Calculated properties

Task: estimate the r²SCAN ΔSCF on HSE06 geometries result for a Zr atom (bonded to 6 O at 1.99 to 2.26 Å; 2.1 Å from the defect's centre; 4.1 Å into the orthorhombic Hf0.5Zr0.5O2 from the interface) at an O vacancy (charge 0; 5.9 Å into the orthorhombic Hf0.5Zr0.5O2 from the interface) in a stack of interface model of orthorhombic Hf0.5Zr0.5O2(100) on a-SiO2 (remark: atoms' shifts narrowly missed their lab check; one small model of the interface; the alloy is an ordered stand-in).
Answer: core-level Zr 3d binding-energy shift (relative to the same atom without the defect) -0.89 eV

Task: estimate the HISS result for nitrogen vacancy near the interface of (0001)-oriented Al0.25Ga0.75N with Al2O3 (6.1 Å into the Al0.25Ga0.75N from interface 2, the N face, (000-1), of Al0.25Ga0.75N against Al2O3, at a site bonded to 4 Ga) (remark: one site in one model; shallow levels aren't counted).
Answer: stable charge with the Fermi level at the VBM of Al0.25Ga0.75N 3 e and stable charge with the Fermi level at the CBM of Al0.25Ga0.75N -1 e

Task: estimate the r²SCAN on r²SCAN+rVV10 geometries result for a C atom (in C6H18HfN3; bonded to 3 H and N; one of 6 alike) of the adsorbed product of the step N-H* + Hf(NMe2)4 → N-Hf(NMe2)3* + HNMe2 on θ-TaN(0001), with a full layer of NH in the places of the next N (coverage 1.12 per nm²) (remark: an idealized termination; the program warned about the relaxation's electronic state; the product may have lower forms; the hole is probably overscreened in this small cell).
Answer: Bader charge of C (with the core hole, counting its charge) -0.76 e and adsorbate's gain of Bader electrons with the core hole (which overstates the charge transfer) 0.38

Task: estimate the r²SCAN ΔSCF on r²SCAN+rVV10 geometries result for a surface Ta atom (bonded to H and 10 Ta, and to Si of the adsorbate; level with the adsorbate-free surface's top heavy atom; one of 2 alike) beside the adsorbed product of the step SiH3* → SiH2* + H* (earlier: SiH4 dissociates at its bond to H) on bare Ta(110) (coverage 0.81 per nm²) (remark: its lab check passed, but had no case like this; the product may have lower forms).
Answer: core-level Ta 4f7/2 binding energy (from the Fermi level, calibrated to one measured line) 21.81 eV, core-level Ta 4f7/2 binding-energy shift (relative to the substrate's own line) 0.24 eV, initial-state part of the Ta 4f7/2 shift (relative to the substrate's own line) 0.26 eV and final-state (screening) part of the Ta 4f7/2 shift (relative to the substrate's own line) -0.02 eV

Task: estimate the B3LYP-D4/C-PCM with no outer waters result for [Pd(C2H4NO2)(OH)(H2O)] dissolved in water (square planar, singlet, ligand bound by 1 amine N and 1 carboxyl O; ligand, in any protonation state: glycinate).
Answer: O-H bond length of the most positive H 0.973 Å, zero-point energy 287.0 kJ/mol and coordination number of Pd 4

Q: What does DFT-r2SCAN give for the Al-F complex (substitutional Al and off-center substitutional F on two Ru sites) in elemental ruthenium in P63/mmc (96-site supercell, 3.46 Å apart, on lattice sites 3.79 Å apart, sharing 2 host neighbours, F beside 3 Ru)?
A: The change in the relaxation volume on pairing is -0.2 Å³, the largest displacement of a host atom is 0.07 Å, the Bader charge of Al is 1.99 e, the shortest Al-Ru distance is 2.65 Å, the displacement of Al off the lattice site is 0.01 Å and the Bader charge of F is -0.68 e.

Task: estimate the binary-encounter-Bethe (BEB) theory on G0W0 levels//ωB97X-D3(BJ) result for gaseous SiCl2(C2H4) (name: dichloro(ethylene)silicon) (remark: not checked against measurements).
Answer: total electron-impact ionization cross section at 70 eV 15.3 Å², total electron-impact ionization cross section at 100 eV 14.6 Å², total electron-impact ionization cross section at 200 eV 11.2 Å², total electron-impact ionization cross section at 500 eV 6.42 Å² and total electron-impact ionization cross section at 1000 eV 3.84 Å²

Task: estimate the LC-ωPBE-D3(BJ)/SMD//B3LYP-D4 result for the aqueous cleavage of the Si-O bond of Si(OSiH3)2Cl-OSiH3 (a cluster model of SiO2) by water (helped by H3PO4) (3 further explicit waters, etchant at 1 mol/L, associative path) (remark: this method missed its lab check; a structure keeps a stray imaginary mode).
Answer: Gibbs energy barrier at 25 °C (largest rise from the reactants or any minimum reached first) 65.3 kJ/mol and log10 of the Eyring rate per bond in s⁻¹ (25 °C, 1 mol/L of etchant) 1.3

Q: What does ωB97M-V/SMD//B3LYP-D4 give for the aqueous cleavage of the Si-O bond of Si(NH2)2(OH)-OSiH3 (a cluster model of silicon oxynitride) by H3PO4 with H3O⁺ (3 further explicit waters, etchant at 1 mol/L, its parts already together, an alternative to the lowest path found, associative path) (remark: this method missed its lab check; rough, as a constrained structure stands in for a saddle)?
A: The Gibbs energy barrier at 25 °C (largest rise from the reactants or any minimum reached first) is 45.6 kJ/mol.

Task: estimate the PBE0-D3(BJ)//ωB97X-D3(BJ) result for the reactant complex of the gas-phase protolysis ZrF4 + (CH3)2NNH2 → Zr(CH3N(CH3)NH)F3 + HF (singlet) (remark: not checked against measurements).
Answer: enthalpy at 298 K relative to the separated reactants -99.5 kJ/mol

Q: What does DD-PBE0 give for oxygen interstitial (O_i) in amorphous In-Ga oxide with In:Ga = 1:1 (at a site where it rests at charge 0 as a peroxide ion, with O bonded to Ga at 1.91 Å, In at 2.38 Å, and O bonded to In at 2.12 Å, In at 2.13 Å, Fermi level at the conduction band minimum, against ½O2) (remark: a learned potential made the glass; not checked against measurements, and a related check on crystals missed; one site in one model)?
A: The formation energy (charge 0) is 1.01 eV and the formation energy (charge -2) is -1.18 eV.

Q: What does DFT-r2SCAN give for an O atom (neighbours Ga at 1.88 Å (which has 5 O), Zn at 1.93 Å (4 O), In at 2.13 Å (5 O); 1.88 Å from the defect) at an O vacancy (charge +2; the missing O was bonded to 2 In and 1 Zn; nearest metals Zn at 2.2 Å, In at 2.3 Å, In at 2.9 Å, Ga at 3.0 Å and In at 3.6 Å) in amorphous 10:1:1 indium-gallium-zinc oxide (remark: such values missed their lab check; a learned potential made the glass)?
A: The quadrupole coupling C_Q of ¹⁷O is 3.66 MHz and the field-gradient asymmetry η is 0.47.

Task: estimate the DFT-r2SCAN result for Mg diffusion along the Σ3(111)[1-10] symmetric tilt GB in bcc Mo (remark: this method missed its lab check).
Answer: segregation energy from its most stable site in bulk Mo (negative if bound) -0.63 eV

Task: estimate the r²SCAN ΔSCF result for the O atom (of those within 4 Å) whose 1s level changes most at an O vacancy holding one H (charge -1; with two electrons trapped on metals) in amorphous In-Ga-Zn oxide (In:Ga:Zn = 4:1:1) (remark: not checked against measurements; a learned potential made the glass; without the cell's charged background, about 0.2 eV higher per unit of positive charge; most sites may ionize in a larger cell; some sites aren't minima in HSE06; some sites include a lasting rearrangement of the glass; most sites are probably less stable than at charge +1).
Answer: core-level O 1s binding-energy shift (relative to its element's mean in the defect-free film, mean over 23 sites) -0.35 eV, core-level O 1s binding-energy shift (relative to its element's mean in the defect-free film, lowest of 23 sites) -0.96 eV, core-level O 1s binding-energy shift (relative to its element's mean in the defect-free film, highest of 23 sites) 1.03 eV, core-level O 1s binding-energy shift (relative to its element's mean in the defect-free film, mean over the 3 sites where it's bonded to 2 In and 1 Zn) -0.81 eV, core-level O 1s binding-energy shift (relative to its element's mean in the defect-free film, mean over the 6 sites where it's bonded to 3 In) -0.73 eV and core-level O 1s binding-energy shift (relative to its element's mean in the defect-free film, mean over the 5 sites where it's bonded to 3 In and 1 Ga) -0.04 eV

Task: estimate the LAK on r²SCAN geometries result for an In atom (bonded to 6 O; 3.92 Å from the defect) at an O vacancy holding one H (charge +1; as H on metal; the missing O was bonded to 3 In; nearest metals In at 2.2 Å, In at 2.5 Å, In at 2.6 Å, In at 2.8 Å and Ga at 3.0 Å) in amorphous In-Ga oxide (In:Ga = 3:1) (remark: such values missed their lab check, which had only other elements; a learned potential made the glass).
Answer: quadrupole coupling C_Q of ¹¹⁵In 152 MHz

Q: What does r²SCAN+rVV10 on rescaled r²SCAN geometries give for an interstitial H atom (H_{i}) in titanium carbosilicide in P63/mmc (under 1 bar of H2, if no compound forms) (remark: not checked against measurements)?
A: The log10 of the solubility in H atoms per host atom (100 °C) is -8.0, the log10 of the solubility in H atoms per host atom (400 °C) is -6.0 and the log10 of the solubility in H atoms per host atom (800 °C) is -5.0.

Q: What does DD-RSH-CAM give for substitutional Mn on the Ti site (Mn_{Ti}) in rhombohedral barium metatitanate in R3m (remark: less sure for a partly filled d or f shell; the carriers may be the host's own; a charge may not be stable; this method missed its lab check)?
A: The transition level above valence band (-2/-3) is 3.72 eV and the transition level below conduction band (-2/-3) is 1.48 eV.

Q: What does HSE06 + one-dimensional multiphonon theory give for substitutional vanadium on the Si site next to a vacant Si site in 4H-carborundum (on the hexagonal site of Si and the quasi-cubic site of Si, net spin 1 μB at charge -2 and 0 μB at charge -3) (remark: the spin is unsure; may be a broken-symmetry spin state; such values missed their lab check badly, and real capture can be far faster)?
A: The direct multiphonon capture cross-section at 300 K (electron capture at charge -2) is 3.9e-20 cm², the direct multiphonon capture cross-section at 150 K (electron capture at charge -2) is 3.4e-21 cm², the direct multiphonon capture cross-section at 450 K (electron capture at charge -2) is 1.1e-19 cm², the direct multiphonon capture coefficient at 300 K (electron capture at charge -2) is 7.6e-13 cm³/s and the activation energy of the capture cross-section near 300 K (electron capture at charge -2) is 0.08 eV.

Task: estimate the r²SCAN on r²SCAN+rVV10 geometries result for a C atom (in C8H23OSb2Si2; bonded to 2 H, O and C) of the adsorbed product of the step O-Sb(OEt)2* + Sb(SiMe3)3 → O-Sb(OEt)(Sb(SiMe3)2)* + SiMe3(OEt) (earlier: Sb(OEt)3 binds at O-H and loses OEt as EtOH) on α-cristobalite SiO2(101) surface with 4.9 single silanol groups per nm² (coverage 0.61 per nm²) (remark: the product may have lower forms).
Answer: Bader charge of C (ground state) 0.51 e

Task: estimate the DFT-r2SCAN result for MgZnO2 (Pmc21) with Si on 3.12% of the Mg sites (6.6×10²⁰ cm⁻³) (ordered alloy, periodic array of neutral dopants, at the undoped r2SCAN lattice, no spin-orbit coupling) (remark: the same calculation in HSE06 missed its lab check).
Answer: optical effective mass along a (undoped host with as many electrons in rigid bands) 0.496 m_e, optical effective mass along b (undoped host with as many electrons in rigid bands) 0.516 m_e and optical effective mass along c (undoped host with as many electrons in rigid bands) 0.505 m_e

Q: What does DFT (LDA) give for wz-GaN:Ca,Sn with 16.7% Ca and 16.7% Sn as percentages of all cation sites (stress-free, one quasi-random Ga32Ca8Sn8N48 cell, uniform polarization reversal through the layered hexagonal structure) (remark: the same calculation in r2SCAN+rVV10 missed its lab check; real films switch at far lower fields)?
A: The intrinsic coercive field from the path's steepest slope (forward) is 29.5 MV/cm and the intrinsic coercive field from the path's steepest slope (backward) is 28.4 MV/cm.

Task: estimate the DFT-r2SCAN result for near-interface H interstitial in HfO2/Ge(001) (0.1 Å into the Ge from interface 2, the lower (001) face of Ge against HfO2, bonded to 1 O at charge +1, bonded to 1 O at charge -1, Fermi level at the VBM of Ge, against H2 molecules) (remark: one site in one model; includes a wider rearrangement of the stack; the H stays a proton, with its electrons on the stack's own atoms; not checked against measurements).
Answer: formation energy (charge 0) 0.11 eV and formation energy (charge -1) 0.30 eV

Q: What does RPBE-D3//r²SCAN+rVV10 give for SiHCl3 on a GaN(0001) slab with OH on three out of four top Ga atoms and H2O on the others (coverage 0.95 per nm², intact) (remark: not checked against measurements; the slab has an unscreened polarization field; the surface is metastable, as it has a lower form; at best metastable, as a reacted form is lower in r2SCAN+rVV10)?
A: The adsorption energy (negative if bound) is -0.35 eV.

Task: estimate the r²SCAN ΔSCF on r²SCAN+rVV10 geometries result for a Cl atom (in Cl4Mo; bonded to Mo, and to Ir of the surface; one of 3 alike) of the adsorbed product of the step MoCl5 → MoCl4* + Cl* on uncovered (111) face of iridium (coverage 0.98 per nm²) (remark: not checked against measurements; the product may have lower forms).
Answer: core-level Cl 2p3/2 binding-energy shift (relative to Cl bonded to H in gaseous HCl, after adding the adsorbate-free surface's work function) -3.49 eV, initial-state part of the Cl 2p3/2 shift (relative to Cl bonded to H in gaseous HCl, after adding the adsorbate-free surface's work function) 0.84 eV and final-state (screening) part of the Cl 2p3/2 shift (relative to Cl bonded to H in gaseous HCl, after adding the adsorbate-free surface's work function) -4.33 eV